wurtzite-type GaN with gadolinium substituted on 8.33% of the cation sites, (0001) film, biaxial strain ε = +2%, one quasi-random cation arrangement in a Ga44Gd4N48 cell
functional: r²SCAN+rVV10
remark: not checked against measurements
clamped static relative permittivity perpendicular to the c axis: 10.87
ε_∥(0) for E ∥ c at fixed strain: 12.07

gaseous B(CF3)3
functional: PBE0-D3(BJ)
μ: 0.01 D
HOMO level: -10.88 eV
computed HOMO/LUMO gap, ΔE_H-L: 6.81 eV
zero-point vibrational energy: 124.0 kJ/mol
entropy at 298 K and standard pressure: 458 J/(mol K)
harmonic wavenumber of the most intense infrared absorption: 1159 cm-1

amorphous SiO2 with 4.1 OH/nm², reaction [C4H10O2Si]H* + MoO2Cl2 → [C4H10O2Si]MoO2Cl* + HCl at a full inhibitor layer of butyltrihydroxysilane (bound by Si(nBu)(OH)3 + H* → SiC4H11O2* + H2O; 2.8 per nm²), less one molecule per cell,, supercell area of 1.45 nm²
functional: rev-vdW-DF2//r²SCAN+rVV10
remark: not checked against measurements; an unconfirmed saddle; one patch of a glass that a learned potential made; the slab has a lower form
energy of the transition state with respect to the separated reactants: -0.12 eV
activation energy E_a referenced to the adsorbed state: 0.64 eV

the reaction Ir(C2H4)(CO)3* → Ir(CO)3* + C2H4* on Ir(111)
functional: harmonic transition-state theory on RPBE//rev-vdW-DF2
remark: an earlier saddle may be higher
log10 of the reverse rate constant in s⁻¹ at 300 °C, per site at unit coverages: 0.8

an isolated pair of neutral Sn and Sb atoms, lowest electronic state found, relative to the separate atoms
functional: scalar-relativistic Hartree-Fock
remark: not checked against measurements
interatomic potential at 0.8 Å: 740.0 eV
interatomic potential at 0.9 Å: 476.4 eV
interatomic potential at 1 Å: 303.1 eV
interatomic potential at 1.1 Å: 193.3 eV
interatomic potential at 1.2 Å: 124.7 eV
interatomic potential at 1.3 Å: 81.77 eV

atomic P adsorbed on Si-terminated IrSi(011) (axes b < a < c), A = 1.57 nm²
functional: rev-vdW-DF2
remark: not checked against measurements; lies above a mixture of thinner and denser layers in rev-vdW-DF2
average formation energy per adsorbate at a coverage of 2.5 nm⁻², relative to gas-phase PH3 and H2: -0.84 eV
average formation energy per adsorbate at a coverage of 12.7 nm⁻², relative to gas-phase PH3 and H2: -0.70 eV

self-trapped-hole peroxide state (q = +2) in a-In-Ga-Zn-O with In:Ga:Zn = 1:4:1, on atoms within a few Å of an O site at the top of the valence band, originally bonded to Ga at 1.84 Å, Zn at 2.04 Å, Ga at 2.18 Å, In at 2.27 Å
functional: HSE06
remark: a learned potential made the glass; not checked against measurements, and a related check on crystals missed; one site in one model; includes a lasting rearrangement of the glass
transition level (0/2+) below E_c: 1.82 eV
transition level (0/2+) above E_v: 1.05 eV

amorphous indium gallium zinc oxide with an atomic ratio of In:Ga:Zn = 2:3:1, Ga atom (bonded to 5 O; 2.46 Å from the defect) at interstitial H (charge -1; as a hydroxyl; nearest metals Ga at 2.3 Å, Ga at 2.4 Å, Ga at 2.5 Å, In at 2.5 Å and In at 2.8 Å)
functional: r²SCAN
remark: not checked against measurements; a learned potential made the glass; it may ionize in a larger cell; metals trap two of the electrons, and in HSE06 such forms are almost never as stable as charge +1; without the cell's charged background, about 0.2 eV higher per unit of positive charge; with the core hole its sign may differ
initial-state gallium 1s core-electron binding energy minus its mean value in the film without defects: 0.00 eV
initial-state gallium 1s core-electron binding energy minus that of the same atom without the defect: 0.06 eV

reaction Ru(CH2CHCH2)2(cod)* → Ru(cyclo[CCH2CH2CHCHCH2CH2CH])(CH2CHCH2)2* + H* on Ru(0001), cod: 1,5-cyclooctadiene
functional: harmonic transition-state theory on RPBE//rev-vdW-DF2
remark: it probably has a faster way to split; the reactant is unbound in this method, so this means little
log10(k_f/s⁻¹) at 200 °C: 2.0
log10(k_f/s⁻¹) at 300 °C: 3.9
log10(k_f/s⁻¹) at 400 °C: 5.2

pyridine adsorbed on aminated monoclinic HfO2(001), with 3.8 bridging NH2 and 3.8 bridging OH per nm², adsorbed without dissociation, 0.95/nm²
functional: rev-vdW-DF2//r²SCAN+rVV10
remark: not checked against measurements; the surface is metastable, as it has a lower form
electronic adsorption energy ΔE_ads, exothermic negative: -0.73 eV

cleavage of the SiF2–NH3 bond in gas-phase SiF2(NH3)
functional: PBE0-D3(BJ)//ωB97X-D3(BJ)
remark: not checked against measurements
bond dissociation energy (BDE) at 0 K: 0.73 eV

Al(N(CH3)2)2(CH3) adsorbed on Al-terminated Al3Ti(110)
functional: RPBE//rev-vdW-DF2
remark: the same calculation in rev-vdW-DF2 missed its lab check on binding energies
harmonic-oscillator adsorption free energy at 10 Pa, 200 °C: 0.55 eV
harmonic-oscillator adsorption free energy at 10 Pa, 300 °C: 0.88 eV
harmonic-oscillator adsorption free energy at 10 Pa, 400 °C: 1.21 eV

amorphous Ga-Zn oxide (Ga:Zn = 1:1), O atom (bonded to 2 Ga and 1 Zn; 3.69 Å from the defect) at interstitial H (charge +1; as a hydroxyl; nearest metals Ga at 2.3 Å, Zn at 2.3 Å, Ga at 2.4 Å, Ga at 2.6 Å and Zn at 2.8 Å)
functional: LAK on r²SCAN geometries
remark: such values missed their lab check; a learned potential made the glass
NQCC C_Q for ¹⁷O: 4.81 MHz

the L12 Al3Sc(111) / 11.5 C atoms per nm² / L12 Al3Sc(111) junction, listed from the bottom up, close-packed rows parallel, the two leads aligned
functional: r²SCAN
remark: an idealized interface
shortest carbon-aluminum distance: 1.94 Å
shortest carbon-scandium distance: 2.20 Å

amorphous TiO2 with 4.1 OH/nm², tris(acetylacetonato)ruthenium adsorbed, supercell area of 1.46 nm²
functional: r²SCAN+rVV10
remark: a lower, reacted state exists; one patch of a glass that a learned potential made
change in the cell's dipole moment on adsorption (positive if its positive end points outward): 0.65 e Å
zero-point correction to the adsorption energy, ΔE_ZPE: 0.06 eV
adsorption entropy ΔS_ads at 250 °C and 1 bar, harmonic approximation: -242 J/(mol K)

Al-terminated TiAl(110) surface (γ phase) dosed with TiCl4 and then AlH(CH3)2 during thermal ALD of TiAl, doses: 10 Pa for 2 s then 100 Pa for 10 s, with 5 s purges
functional: a mean-field microkinetic model on RPBE//rev-vdW-DF2 (worse than guessing on published processes)
remark: this model missed its lab check; some by-products' volatility is assumed; saturation is unsure, as dense layers rebuild the surface; etching; that may be false, as this functional puts deposition too far uphill; the amount may depend on the film's assumed reach; the co-reactant alone keeps depositing its own metal; etching may be this functional's error
net Al GPC at 300 °C: -7.5 atoms/nm²
net Ti GPC at 300 °C: -7.5 atoms/nm²